First-principles data

With DFT-HSE06, we obtain for the sodium–silver complex (Na_Zn–Ag_Zn) in wurtzite zinc oxide (#186) (charge -1, spin 1/2, about Cs symmetry, nucleus: Ag with 4 O at 2.02 to 2.26 Å, part of the defect and with the most spin) (remark: transition-metal guests' couplings missed their lab check; sensitive to the k-mesh; rough, as it's sensitive to the k-mesh; the orbital term is left out, and may be large) a ¹⁰⁷Ag isotropic hyperfine parameter A_iso of 21.1 MHz and an axial component b of the ¹⁰⁷Ag hyperfine tensor (A∥ = A_iso + 2b) of -29.1 MHz.
With DD-PBE0 on HSE06 geometries, we obtain for Ag on Zr's site in monoclinic ZrO2 (P21/c) (charge -2, spin 1/2, about C1 symmetry, nucleus: Ag with 4 O at 2.07 to 2.21 Å, part of the defect and with the most spin) (remark: transition-metal guests' couplings missed their lab check; the orbital term is left out, and may be large) a ¹⁰⁷Ag isotropic hyperfine parameter A_iso of 115 MHz and an axial component b of the ¹⁰⁷Ag hyperfine tensor (A∥ = A_iso + 2b) of 34.6 MHz.